## Th2CeO6 (Immm), (001) surface, 5.8 Å film
PBEsol results
electron affinity: 2.6 eV

## tetragonal MgHg2Te3 (I-4m2, #119), (100) slab, t_film = 9.2 Å
r2SCAN results
electron affinity: 4.1 eV

## TiO2(B) (C2/m, #12), (110) slab, t_film = 10.7 Å
PBE results
electron affinity: 4.5 eV
experiment: TiO2 (phase not stated): electron affinity = 4.8 eV (single crystal, (110) face, derived from measured work function minus bulk Fermi level depth, UPS and conductivity)

## tetragonal AuI (P4_2/ncm, #138), two-dimensional crystal, layer count 2
r2SCAN+rVV10 results
electron affinity: 3.3 eV